First-principles data

1. interstitial H in amorphous In-Ga-Zn-O with an In:Ga:Zn atomic ratio of 3:1:1, 168-atom supercell, sample 4, EF at the CBM, referenced to ½H2: DD-PBE0 (remark: a learned potential made the glass; not checked against measurements; includes a lasting rearrangement of the glass) formation energy of a hydroxyl with two nearby trapped electrons at the most stable site in charge state -1 0.39 eV
2. an O vacancy in amorphous InGaZnO4, 168-atom sample no. 1, Fermi level at the conduction band minimum, against ½O2: HISS (remark: a learned potential made the glass; not checked against measurements) formation energy E^f[X^q] of the lowest-energy site, q = +2 3.06 eV, formation energy E^f[X^q] of the lowest-energy site, q = 0 2.70 eV
3. interstitial hydrogen in amorphous indium gallium oxide (In:Ga = 1:5), 180-atom supercell, sample 8, EF at the CBM, referenced to ½H2: DD-PBE0 (remark: a learned potential made the glass; not checked against measurements) formation energy E^f[X^q] of the lowest-energy site, q = +1 -0.02 eV, lowest formation energy over sites at charge -1, considering only hydride configurations at -1 -0.10 eV, formation energy of a hydroxyl with two nearby trapped electrons at the most stable site in charge state -1 -0.75 eV
4. oxygen vacancy in amorphous In–Ga–Zn–O (In:Ga:Zn = 2:1:3), 162-atom supercell, sample 3, EF at the CBM, referenced to ½O2: DD-PBE0 (remark: a learned potential made the glass; not checked against measurements; corrected for the glass's own relaxation) formation energy E^f[X^q] of the lowest-energy site, q = +2 2.12 eV
5. interstitial H in amorphous In-Ga-Zn-O with an In:Ga:Zn atomic ratio of 2:3:1, 174-atom supercell, sample 5, EF at the CBM, referenced to ½H2: HSE06 (relaxed in HSE06) (remark: a learned potential made the glass; not checked against measurements) formation energy E^f[X^q] of the lowest-energy site, q = +1 -1.06 eV, lowest formation energy over sites at charge -1, considering only hydride configurations at -1 0.62 eV
6. interstitial hydrogen in amorphous indium zinc oxide (In:Zn = 2:1), 168-atom supercell, sample 6, EF at the CBM, referenced to ½H2: r2SCAN (remark: a learned potential made the glass; not checked against measurements) formation energy E^f[X^q] of the lowest-energy site, q = +1 -1.44 eV, lowest formation energy over sites at charge -1, considering only hydride configurations at -1 1.24 eV
7. interstitial H in amorphous In-Ga-Zn-O with an In:Ga:Zn atomic ratio of 2:1:2, 161-atom supercell, sample 1, EF at the CBM, referenced to ½H2: r2SCAN (remark: a learned potential made the glass; not checked against measurements; the trap may ionise in a larger cell; includes a lasting rearrangement of the glass) formation energy of a hydroxyl with two nearby trapped electrons at the most stable site in charge state -1 0.48 eV
8. vacant O site in amorphous In–Zn oxide (In:Zn = 5:1), 174-atom supercell, sample 3, EF at the CBM, referenced to ½O2: r2SCAN (remark: a learned potential made the glass; not checked against measurements; corrected for the glass's own relaxation) formation energy E^f[X^q] of the lowest-energy site, q = +2 0.93 eV, formation energy E^f[X^q] of the lowest-energy site, q = 0 2.51 eV